DFT results

Q: What does r2SCAN shifted to the HSE06 gap give for rhombohedral Li₈SnO₆ (octalithium stannate) (R3̄)?
A: The optical absorption edge at 1 μm⁻¹ (direct transitions only) is 5.96 eV, the computed absorption onset relative to the band gap is 0.05 eV, the optical absorption edge at 10 μm⁻¹ (direct transitions only) is 6.33 eV, the direct absorption coefficient at 589 nm is 0.00 per μm and the η_max of an ideal 0.5 μm thick solar cell (direct transitions only) is 0.0 %.

Q: What does r2SCAN+U shifted to the HSE06 gap give for NiV2Te2O10 (P-1)?
A: The optical absorption edge at 1 μm⁻¹ (direct transitions only) is 3.26 eV, the computed absorption onset relative to the band gap is 0.24 eV, the optical absorption edge at 10 μm⁻¹ (direct transitions only) is 3.42 eV, the direct absorption coefficient at 589 nm is 0.00 per μm and the η_max of an ideal 0.5 μm thick solar cell (direct transitions only) is 2.3 %.

Task: estimate the r2SCAN+rVV10 shifted to the HSE06 gap result for monoclinic C₂₀H₁₂Ag₂O₄ (C2/c).
Answer: optical absorption edge at 1 μm⁻¹ (direct transitions only) 3.75 eV, computed absorption onset relative to the band gap 0.03 eV, optical absorption edge at 10 μm⁻¹ (direct transitions only) 4.22 eV, direct absorption coefficient at 589 nm 0.00 per μm and η_max of an ideal 0.5 μm thick solar cell (direct transitions only) 0.4 %

Task: estimate the r2SCAN shifted to the HSE06 gap result for CaSiN2 (Cmce).
Answer: optical absorption edge at 1 μm⁻¹ (direct transitions only) 3.87 eV, computed absorption onset relative to the band gap 0.45 eV, optical absorption edge at 10 μm⁻¹ (direct transitions only) 4.93 eV, direct absorption coefficient at 589 nm 0.00 per μm and η_max of an ideal 0.5 μm thick solar cell (direct transitions only) 0.3 %